the CuS(0001) (P63/mmc)/CdS(110) (F-43m) interface was studied in r2SCAN+rVV10, where its shortest film–substrate distance equals 2.32 Å and its dipole-induced potential shift at the interface equals 0.21 eV.
R-3m As(0001) on P3221 SiO2(01-11) was studied in r2SCAN+rVV10, where its shortest film–substrate distance equals 3.19 Å and its dipole-induced potential shift at the interface equals 0.22 eV.